Computed values

cadmium beryllium telluride (CdBe4Te5) (space group I-4m2) by r2SCAN+rVV10 shifted to the HSE06 gap => refractive index at 589 nm (across c) 2.81, refractive index at 589 nm (along c) 2.86
ruthenium gallium phosphide (Ru2GaP) (space group P4/mmm) by r2SCAN => resistivity times mean free path along worst axis 17.8 ×10⁻¹⁶ Ω m²